First-principles data

Crystal & Symmetry & Case & Theory & Remark & Result \\
\hline
Mo$_2$Pt$_4$Ni$_3$ & No. 12 & - & rVV10 & - & calculated VBM–CBM gap 0.0 eV \\
Cd3HgSe2Te2 & Amm2 & neutral Se vacancy (next to 2 Cd and 2 Hg), 32-atom cell, from the pure elements & SevenNet-0 (machine-learned potential) & doubtful & ΔE$_f$ 1.5 eV \\
(100) MgGaAs surface & No. 5 & 7.4 Å film & HSE12s & - & calculated minimum direct band gap 0.615 eV \\
SrAu2In & P63/mmc & neutral In-on-Au antisite, 32-atom cell & PBEsol & - & electronic density of states near the Fermi level (within about 0.4 eV) 0.443 states/eV per atom \\